rVV10 predicts that Cd substituting for Bi in tetradymite-type Bi2Te2Se (R-3m) (1 in 14) has a calculated widest DOS gap near the Fermi level E_F of 0.302 eV and a calculated E_LUMO − E_HOMO of 0.000 eV. As measured, undoped Bi2Te2Se (R-3m) has a band gap of 0.3 eV. BEEF-vdW gives the (101) Sr2YCu3O6 surface (P4/mmm) (3.6 Å thick film) (remark: doubtful: it includes the strain energy of another functional's geometry) a surface energy γ of 0.76 J/m^2. HSE06 gives a W dopant on a Zr site (WZr) in Zr2GaSb3 (P-4m2) (substituted fraction x = 1/8) an average DOS within approximately ±0.4 eV of the Fermi level of 0.290 states/eV per atom. r2SCAN predicts that an Au dopant on a Rh site (AuRh) (6-fold site) in Yb4Rh7Sb6 (Im-3m) (substituted fraction x = 1/14) (remark: doubtful) has an average DOS within approximately ±0.4 eV of the Fermi level of 3.842 states/eV per atom.